Simulation summary

Formula & Space group & Case & Functional & Surface energy [J/m2] \\
\hline
Mg3Bi2 & R-3c & (0001) surface, 17.2 Å film & r2SCAN meta-GGA & 0.43 \\